According to r2SCAN, cubic antiperovskite Ca$_{3}$GeO (Pm$\bar{3}$m) (uniaxial strain ε = -0.75% along [001]) has a lowest optical phonon at the zone centre (negative if imaginary) of 91.44 cm⁻¹.
At the r2SCAN+rVV10 level, NaLi2V3O6 (Cm) shows a volume of 8.6 Å³ per atom.
According to r2SCAN, InGaNAs (R3m) (-2% biaxial strain parallel to (0001)) has a strain normal to the (0001) plane of 1.082 %.
At the LDA level, AlGaN2 (P-4m2) shows a theoretical smallest direct gap of 2.888 eV.